DFT results

Task: estimate the rMS-RPBEl result for monoclinic TiAu₄ (C2/m) (remark: doubtful: it includes the strain energy of another functional's geometry).
Answer: energy relative to the I4/m phase 51.18 meV/atom

Task: estimate the r2SCAN result for Ba2TlNbO6 (Fm-3m).
Answer: energy relative to the I4/m phase 3.27 meV/atom